Computed values

Q: What does PET-OMat-S (machine-learned potential) give for Si4 Ta4 Ti1 Zr3 (No. 12)?
A: The Γ-point frequency of the computational cell's topmost phonon branch is 385.1 cm⁻¹ and the energy of mixing ΔE_mix (reference states: TaTiSi and TaZrSi, both in space group I4/mmm) is 8.847 meV per atom.

Task: estimate the r²SCAN result for Ba2 In1 O8 Rh3 (No. 160).
Answer: Γ-point frequency of the computational cell's topmost phonon branch 586.4 cm⁻¹

Q: What does r²SCAN give for Mg2 O3 S1 Zr1 (No. 8)?
A: The Γ-point frequency of the computational cell's topmost phonon branch is 675.4 cm⁻¹ and the energy of mixing ΔE_mix (reference states: Mg2ZrO4 and Mg2ZrS4, both in space group C2/m) is 62.24 meV per atom.

Task: estimate the r²SCAN result for P1 Rb1 S2 (No. 9).
Answer: Γ-point frequency of the computational cell's topmost phonon branch 576.1 cm⁻¹

Task: estimate the PBEsol result for Be2Ge2PBiAs2 (C2).
Answer: Γ-point frequency of the computational cell's topmost phonon branch 589.0 cm⁻¹ and energy of mixing ΔE_mix (reference states: Be2Ge2PAs3 and Be2Ge2PBi3, both in space group C2) 19.28 meV per atom

Q: What does PET-OMAD-S (machine-learned potential) give for Cd1 In2 Mg1 Pt2 (No. 115)?
A: The Γ-point frequency of the computational cell's topmost phonon branch is 236.2 cm⁻¹ and the energy of mixing ΔE_mix (reference states: MgPtIn and CdPtIn, both in space group F-43m) is -3.352 meV per atom.

Q: What does r²SCAN give for CaAs2 (P21/m)?
A: The Γ-point frequency of the computational cell's topmost phonon branch is 255.4 cm⁻¹.

Task: estimate the PBEsol+D3(BJ) result for Cs2 I4 Mg1 (No. 139).
Answer: Γ-point frequency of the computational cell's topmost phonon branch 227.1 cm⁻¹

Q: What does PBEsol give for Cs2 Pt3 Se4 (No. 69)?
A: The Γ-point frequency of the computational cell's topmost phonon branch is 237.6 cm⁻¹.

Q: What does HSE06 give for wurtzite SiGe?
A: The Γ-point frequency of the computational cell's topmost phonon branch is 419.8 cm⁻¹.

Task: estimate the MACE-MPA-0 (machine-learned potential) result for Co1 Ge2 Ni2 Pt1 (No. 99).
Answer: Γ-point frequency of the computational cell's topmost phonon branch 307.7 cm⁻¹ and energy of mixing ΔE_mix (reference states: PtNi3Ge2 and PtCo3Ge2, both in space group P4mm) 2.446 meV per atom

Task: estimate the r²SCAN result for Nb2 O5 (No. 40) (remark: doubtful: the cells may differ in a second way, such as a distortion that only some of them made, so their differences needn't come from the stated change).
Answer: Γ-point frequency of the computational cell's topmost phonon branch 1016 cm⁻¹

Q: What does PBEsol give for Cd1 Mg5 S6 (No. 8)?
A: The Γ-point frequency of the computational cell's topmost phonon branch is 344.8 cm⁻¹ and the energy of mixing ΔE_mix (reference states: CdS and MgS, both in space group F-43m) is -0.490 meV per atom.

Q: What does r²SCAN give for Mn1 Te4 Zn3 (No. 111) (-1.6% biaxial strain in the (110) plane)?
A: The Γ-point frequency of the computational cell's topmost phonon branch is 213.2 cm⁻¹, the highest spin moment of any atom is 4.451 Bohr magnetons, the E_strained − E_unstrained is 4.061 meV per atom and the average in-plane stress (tensile positive) is -1.390 GPa.

Q: What does r²SCAN give for Pd2 Rb4 S1 Se3 (No. 8)?
A: The Γ-point frequency of the computational cell's topmost phonon branch is 282.2 cm⁻¹ and the energy of mixing ΔE_mix (reference states: Rb2PdS2 and Rb2PdSe2, both in space group Immm) is 3.881 meV per atom.

Q: What does HSE06 give for Cd1 Cs1 F6 Rb1 Zn1 (No. 216)?
A: The Γ-point frequency of the computational cell's topmost phonon branch is 466.5 cm⁻¹ and the energy of mixing ΔE_mix (reference states: Rb2CdZnF6 and Cs2CdZnF6, both in space group Fm-3m) is 2.375 meV per atom.

Q: What does PET-OMAD-S (machine-learned potential) give for Ga2 S1 Sb1 (No. 12)?
A: The Γ-point frequency of the computational cell's topmost phonon branch is 182.7 cm⁻¹.

Task: estimate the SevenNet-0 (machine-learned potential) result for Co2MnNiB2 (Fmm2).
Answer: Γ-point frequency of the computational cell's topmost phonon branch 510.1 cm⁻¹ and energy of mixing ΔE_mix (reference states: CoNiB and CoMnB, both in space group Fmmm) 32.76 meV per atom

Q: What does r²SCAN+D3(BJ) give for BaSr2O3 (Cmcm)?
A: The Γ-point frequency of the computational cell's topmost phonon branch is 472.7 cm⁻¹ and the energy of mixing ΔE_mix (reference states: BaO and SrO, both in space group P63/mmc) is 18.88 meV per atom.

Q: What does HSE06 give for Au3 Br6 Cs2 K1 (No. 12)?
A: The Γ-point frequency of the computational cell's topmost phonon branch is 246.5 cm⁻¹ and the energy of mixing ΔE_mix (reference states: KAuBr2 and CsAuBr2, both in space group R-3m) is 1.226 meV per atom.

Task: estimate the HSE06 result for Co8 Ni1 Rh1 (No. 83) (remark: doubtful: the run may have ended in a false, metastable or unconverged electronic or spin state).
Answer: Γ-point frequency of the computational cell's topmost phonon branch 293.5 cm⁻¹

Q: What does LDA give for ZnMgO2 (Pmmn)?
A: The Γ-point frequency of the computational cell's topmost phonon branch is 542.3 cm⁻¹.

Q: What does PBEsol give for rock-salt SrSe (No. 225)?
A: The Γ-point frequency of the computational cell's topmost phonon branch is 149.1 cm⁻¹.

Task: estimate the PET-OMAD-S (machine-learned potential) result for Ag1 Cu1 La4 Mg6 (No. 42).
Answer: Γ-point frequency of the computational cell's topmost phonon branch 248.5 cm⁻¹ and energy of mixing ΔE_mix (reference states: Mg3La2Ag and Mg3La2Cu, both in space group Pmm2) 0.217 meV per atom